Simulation summary

We ran TASK on an O vacancy near the interface of amorphous SiO2 on amorphous InGaZnO4 (model 2) (1.2 Å into the amorphous InGaZnO4 from interface 1) (remark: one site in one model; one charge is only metastable; the defect moves or rebonds away from this site; an unsure charge correction; a lower structure may be missing; the same calculation in HSE06 missed its lab check) and found that its thermodynamic transition level ε(+2/+1) relative to the valence band maximum of amorphous InGaZnO4 is 5.16 eV and its thermodynamic transition level ε(+2/0) relative to the valence band maximum of amorphous InGaZnO4 is 3.20 eV.

When a Ga atom (bonded to 4 O at 1.80 to 1.92 Å) in a-InGaZnO (In:Ga:Zn = 1:2:1) (quenched sample no. 7, free of defects) is calculated with DFT (r2SCAN) (remark: such values missed their lab check; a learned potential made the glass; the sign means little, as η is near 1), the gallium-71 quadrupolar coupling C_Q is -18.3 MHz and the asymmetry parameter η of the electric field gradient tensor is 0.96.

When a bilayer of GaSe-type Ga2SSe (S-Ga-Ga-Se from the bottom) on SnS2 in AbC BaaB stacking (sites lettered from the bottom, anions in capitals, strained to a common lattice) is calculated with optB86b-vdW (remark: not checked against measurements), the E_VBM − E_vac (top side) is -5.974 eV and the conduction-band minimum (CBM) measured from the upper-surface vacuum level is -5.165 eV.

We ran r2SCAN + Landauer transport on Mn on the Co site at the Σ3 (112)[1-10] symmetric tilt GB in CaF₂-type CoSi2 (solute coverage 2.89 atoms/nm²) (remark: this method missed its lab check on pure metals' clean boundaries; the solute changed the boundary's structure; what a magnetic solute adds depends strongly on the functional; may not be converged) and found that its AR_↑ is 4.53 fΩ m² and its spin-down RA product is 4.05 fΩ m².

When HF-mediated Ta–O bond scission in the Ta2O5 model cluster TaO(OH)2-OTaO(OH)2 in water (plus 2 explicit H2O, etchant conc. 1 M, route beginning with attachment of the incoming group to the metal) is calculated with LC-ωPBE-D3(BJ)/SMD//B3LYP-D4 (remark: this method missed its lab check; the change with temperature is unreliable; the vibrations don't confirm a saddle; the metal has fewer neighbors than in many solids, so may react far more easily than its film; the metal may hold too few waters; ωB97M-V's barriers on metals are below measured ones; forms with a further bridge, which can be much lower, were left out), the per-bond log10 TST rate (rate in s⁻¹) for 1 M etchant at T = 80 °C is 2.8.

We ran r2SCAN+rVV10 on Si0.5Ge0.5(100) p(2×2) buckled-dimer surface with 8.2 H atoms nm⁻² adsorbed on the initially clean surface (1.23 nm^2 surface supercell) (remark: a rebuilt layer, which a real surface needn't reach; one random arrangement of the alloy; this method missed its lab check on level shifts) and found that its shift of the vacuum level from the unmodified surface, relative to the potential deep in the slab is -0.31 eV.

When the gas-phase dissociative electron attachment e⁻ + As(OH)(OiPr)2 → As(OiPr)2⁻ + OH is calculated with r2SCAN-D4//ωB97X-D3(BJ) (remark: not checked against measurements), the E_th (thermochemical, 0 K) is 2.84 eV.

We ran hybrid DFT (HSE06) on Sb on Hf's site in HfZrO4 (Pc) (net spin 1 μB at charge 0 and 0 μB at charge -1) (remark: one charge is never the lowest (negative U); the host also self-traps holes; such values missed their lab check) and found that its 0 K emission peak width (FWHM) for capture of a VBM hole by the -1 charge state is 0.54 eV.

When gaseous SnMe3(NiPr2) (name: (diisopropylamido)trimethyltin) is calculated with PBE0-D3(BJ)//ωB97X-D3(BJ) (remark: not checked against measurements), the ionization energy without geometry relaxation is 6.99 eV and the IP_ad is 6.57 eV.

When an F atom (bonded to Al of the surface) of reacted SF4 (split into FS (on Ru), F (on Al) and 2 × F (on Al and Ru)) on clean RuAl(110) (surface concentration Γ = 1.00 nm⁻²) is calculated with PBEsol ΔSCF on r2SCAN+rVV10 geometries (remark: not checked against measurements; other products may be lower), the ΔE_B(F 1s) + Φ(adsorbate-free surface), relative to the average over 4 F bonded to S in gaseous SF4 is -5.01 eV.

We ran r2SCAN on r2SCAN+rVV10 geometries on a surface Si atom (bonded to 3 Si, and to C of the adsorbate; 2.0 Å below the adsorbate-free surface's top heavy atom) beside reacted AlMe3 (split into C2H6AlBr (with Br from the slab, with no bond to the surface) and CH3 (on Si)) on (2×1)-reconstructed Si(100) surface with each dimer atom capped by one Br (surface concentration Γ = 0.85 nm⁻²) (remark: other products may be lower) and found that its initial-state Bader charge of Si (no core hole) is 0.83 e and its QTAIM charge of Si in the presence of the core hole, including the hole's charge is -0.64 e.

We ran hybrid DFT (HSE06) on antisite As on the B sublattice neighboring substitutional Si on the B site (AsB–SiB) in cubic boron arsenide (most stable geometry for each charge state) (remark: not checked against measurements) and found that its formation energy relative to the unstrained crystal at -1.5% hydrostatic volume strain, defect charge 0 is 414 meV, its formation energy relative to the unstrained crystal at +1.5% hydrostatic volume strain, defect charge 0 is -405 meV, its formation energy relative to the unstrained crystal at -2% biaxial strain in the (001) plane, most stable orientation, defect charge 0 is 630 meV, its formation energy relative to the unstrained crystal at +2% biaxial strain in the (001) plane, most stable orientation, defect charge 0 is -955 meV, its E_form(ε = -1%) − E_form(ε = 0), uniaxial σ ∥ [110], q = 0, lowest-energy orientation is 111 meV and its E_form(ε = +1%) − E_form(ε = 0), uniaxial σ ∥ [110], q = 0, lowest-energy orientation is -254 meV.

When an O atom (in C7H5CoO2; bonded to C, and to Hf of the surface) of reacted CoCp(CO)2 (turned into C7H7CoNO2 (with NH2 from the slab, on Hf)) on aminated monoclinic HfO2(001), with 3.8 bridging NH2 and 3.8 bridging OH per nm² (coverage 0.95 per nm²) is calculated with r2SCAN ΔSCF on r2SCAN+rVV10 geometries (remark: its lab check passed, but had no case like this; the surface is metastable, as it has a lower form; other products may be lower), the O 1s core ionization energy (relative to the vacuum level of the surface with no adsorbate, calibrated using one experimental peak) is 537.08 eV, the XPS chemical shift of O 1s from the substrate component is 2.37 eV, the O 1s CLS in the initial-state approximation, relative to the substrate peak is 1.80 eV and the core-hole screening contribution to the O 1s BE shift relative to the substrate signal is 0.57 eV.

We ran DFT (r2SCAN) on Ti_Mo substitution at the coincidence-site-lattice interface between tetragonal MoSi2(110) and bcc Ta(110) (energetically most stable site, one solute per 1.06 nm², matched 3:7 in surface cells, 24.7° rotated, Ta at 1.4% and -3.1% strain) (remark: an idealized interface, with no sites tried inside the Ta) and found that its minimum Ti-Si distance from the solute is 2.60 angstrom, its minimum Ti-Ta distance from the solute is 2.70 angstrom, its minimum Ti-Mo distance from the solute is 3.07 angstrom, its Ti solute charge from Bader analysis is 1.16 e, its magnetic moment of the Ti solute (Hirshfeld) is 0.00 μB and its site volume of the Ti solute from Voronoi tessellation is 14.1 Å³.

When wurtzite GaN with Zn on 25% of the cation sites and Sn on 25% of the cation sites (stress-free, one quasi-random Ga24Zn12Sn12N48 cell, lowest unconstrained path found for polarization reversal in 48 formula units) is calculated with r2SCAN+rVV10 (remark: not checked against measurements), the polarization switching barrier is 105.2 meV per formula unit.

When Sr on Al's site in wurtzite AlN (P63mc) (charge +2, spin 3/2, about Cs symmetry, nucleus: Al with 4 N at 1.85 to 1.94 Å, 1.94 Å from the atom with the most spin, mean of 2 alike) is calculated with hybrid DFT (HSE06) (remark: the ground state is unsure; the isotropic part lacks core polarization), the isotropic component of the aluminum-27 hyperfine interaction is -6.85 MHz and the ²⁷Al dipolar hyperfine coupling b (A_∥ = a_iso + 2b) is 0.28 MHz.

When substitutional N on the O site neighboring substitutional Zn on the In site (NO–ZnIn) in bixbyite indium sesquioxide (charge +2, spin 1, on the In site with 6 O at a mean 2.19 Å, about C1 symmetry, nucleus: In with 5 O at 2.09 to 2.19 Å, 3.4 Å from the atom with the most spin) is calculated with DD-PBE0 on HSE06 geometries, the C_Q(¹¹⁵In) is 304 MHz and the ∫(ρ↑ − ρ↓) dV over the atom's Voronoi cell is 0.007 electrons.

When substitutional Zr on the Sb site (ZrSb) in stibnite (antimony(III) sulfide) (4c Wyckoff site, 5 S neighbors, mean distance 2.70 Å) is calculated with r2SCAN+rVV10 with HSE06 band edges (remark: a lower state may be missing; this method missed its lab check on levels), the zero-phonon energy for hole capture at a centre of charge -1 is 1.27 eV.

When R3m InGaZnO4 with Sb substituted for 6.25% of the Ga atoms (7.7×10²⁰ cm⁻³) (Ga and Zn in different layers, q = 0 dopant with periodic images, r2SCAN lattice of the undoped host, site point group 3m, no SOC) is calculated with LAK on r2SCAN geometries (remark: not checked against measurements; another form is close in energy, and other methods may prefer it; one dopant per cell can't show mixed charge states), the number of free charge carriers in the host bands per impurity atom is 0.00.

When substitutional Ir on the Si site (IrSi) in 4H-silicon carbide (P63mc, no. 186) (4H polytype, charge state -1, S = 1, hexagonal Si site, approximately Cs symmetry) is calculated with PBEsol on HSE06 geometries (remark: the ground state is unsure), the spin population summed over all C atoms is 0.84 electrons, the spin population summed over all Ir atoms is 0.67 electrons and the spin population summed over all Si atoms is 0.49 electrons.

When an O atom (in C2H3O2; bonded to C, and to La of the surface; accepting an H bond from O) of the adsorbed product of the step OH* + AcOH → OAc* + H2O on hydroxylated hexagonal La2O3(0001) surface at a coverage of 10.0 OH nm⁻² (surface concentration Γ = 0.83 nm⁻²) is calculated with HSE06 ΔSCF on r2SCAN+rVV10 geometries (remark: its lab check passed, but had no case like this; one of several forms of this termination; the surface is metastable, as it has a lower form; the product may have lower forms; a little less sure, as it converged slowly), the O 1s core ionization energy (relative to the vacuum level of the surface with no adsorbate, calibrated using one experimental peak) is 535.70 eV.

We ran RPBE on rescaled r2SCAN geometries on the bound Br–vacancy pair, with the vacancy on the Al site, in trinickel aluminide (Ni3Al) (Pm-3m, no. 221) (Br coordination: 12 Ni, incl. E_f(V_Al) vs. elemental Al, Br source: HBr, H2 released) (remark: not checked against measurements; run without spin, though r2SCAN would give the crystal moments) and found that its energy of solution ΔE_sol (ZPE not included) is 4.75 eV and its E_sol incl. r2SCAN ZPE is 4.74 eV.

When the aqueous oxidation of the Ge-H bond of GeH3-H by ClO⁻ (3 further explicit waters, etchant at 1 mol/L, one-step oxidation) is calculated with DLPNO-CCSD(T)/CBS//B3LYP-D4 plus ωB97M-V/SMD solvation (remark: this method missed its lab check; the change with temperature is unreliable; B3LYP-D4 and ωB97M-V disagree, so the saddle may be misplaced; only the oxidant's O transfer was searched, and its Cl transfer may be much faster; ωB97M-V's barriers for Ge and SiGe are far above those from measured etch rates), the per-bond log10 TST rate (rate in s⁻¹) for 1 M etchant at T = 80 °C is -6.8.

When an O atom (bonded to 2 Ga and 1 Zn at 1.84 to 1.96 Å) (the lower in coupling of 2 such) in amorphous Ga-Zn oxide (Ga:Zn = 2:1) (defect-free, quenched sample 8) is calculated with DFT (r2SCAN) (remark: such values missed their lab check; a learned potential made the glass), the NQCC C_Q for ¹⁷O is 2.57 MHz and the asymmetry parameter η of the electric field gradient tensor is 0.54.

We ran DFT (PBEsol) on intergranular diffusion of Ag in fcc Rh along the (321)[-111] symmetric tilt CSL boundary (Σ7) (remark: the same calculation in r2SCAN missed its lab check) and found that its total activation energy for diffusion along [-111] is 1.84 eV, its total activation energy for diffusion along [1-45] is 2.14 eV, its activation energy in the easiest direction minus the bulk value is -1.99 eV and its activation energy in the easiest direction minus the bulk value, plus the segregation energy is -2.28 eV.

When the reaction Al(Me-amd)Cl* → Al(Me-amd)* + Cl* on Al-terminated NiAl(100) (Me-amd: N,N'-dimethylacetamidinate) is calculated with r2SCAN+rVV10//rev-vdW-DF2 (remark: the same calculation in rev-vdW-DF2 missed its lab check), the forward activation barrier from the adsorbed reactant is 0.93 eV.

We ran DFT (r2SCAN) on Os_i migration in zirconium mononitride (ZrN) (Fm-3m, no. 225) (remark: not checked against measurements) and found that its activation energy for migration in three dimensions is 0.39 eV, its highest saddle-point energy along the Os diffusion path relative to bulk Os is 10.23 eV, its energy cost of the true interstitial over the most stable form, where it replaces a host atom on its site is 0.07 eV and its activation energy for migration as a true interstitial, with no stop on a host atom's site is 0.33 eV.

When Ti-doped polar orthorhombic HfO2 (Pca2₁) with Ti on 6.25% of cation sites (+1% biaxially strained (001) film, disorder represented by a single Hf30Ti2O64 SQS, concerted polarization flip along the tetragonal pathway) is calculated with DFT (r2SCAN) (remark: not checked against measurements; the tetragonal structure is no minimum here, so the path may pass by others), the ΔE between final and initial polarization states, E_final − E_initial, with dopants kept on their original sites is 2.5 meV per formula unit and the switched charge density along c divided by two (P_s) is 46.1 μC/cm².

We ran binary-encounter-Bethe (BEB) theory on G0W0 levels//ωB97X-D3(BJ) on gaseous MnMe (name: methylmanganese) (remark: not checked against measurements; a ground state's spin is unsure) and found that its total ionisation cross section σ_ion for 8 eV electrons is 0.257 Å², its total ionisation cross section σ_ion for 10 eV electrons is 0.696 Å², its total ionisation cross section σ_ion for 12 eV electrons is 1.29 Å², its total ionisation cross section σ_ion for 15 eV electrons is 2.32 Å², its total ionisation cross section σ_ion for 20 eV electrons is 3.96 Å² and its total ionisation cross section σ_ion for 30 eV electrons is 5.99 Å².

We ran rev-vdW-DF2 on SiH3Cl* → SiH2Cl* + H* on a RuSi(110) slab (CsCl type, Ru/Si-terminated) with a preadsorbed Si coverage of 14.4 nm⁻² (cell cross-section 0.97 nm^2) (remark: this method missed its lab check on clean surfaces' barriers; it binds differently on the clean surface) and found that its TS energy shift, covered minus clean surface, gas-referenced is 1.77 eV.

When the reaction Al(N(CH3)2)* + H* → Al* + HN(CH3)2* on Al-terminated Ni2Al3(10-11) is calculated with harmonic transition-state theory on optB88-vdW//rev-vdW-DF2 (remark: the same calculation in rev-vdW-DF2 missed its lab check on barriers; the saddle is only one stage's, and another may be higher; DFT didn't follow the whole path), the log10 of the site-normalized forward rate constant in s⁻¹ at unit coverages, 200 °C is -3.6, the log10 of the site-normalized forward rate constant in s⁻¹ at unit coverages, 300 °C is -0.5, the log10 of the site-normalized forward rate constant in s⁻¹ at unit coverages, 400 °C is 1.6 and the log10 of the site-normalized backward rate constant in s⁻¹ at unit coverages, 300 °C is 2.4.

We ran DD-r2SCAN on substitutional Hf on the In site neighboring substitutional W on the In site (HfIn–WIn) in IGZO (InGaZnO4) (P2/m, no. 10) (ordered cation arrangement, In site with 6 O at 2.19 Å average plus In site with 6 O at 2.19 Å average, magnetization 1 μB in charge state +3, 2 μB in charge state +2, metastable geometry in charge state +2) (remark: the pair isn't bound at some charges; such barriers missed their lab check, and real ones can be far lower) and found that its Marcus activation energy for electron capture by the defect in charge state +3 is 0.00 eV and its non-radiative hole-capture barrier by Marcus theory, starting from charge state +2 is 0.86 eV.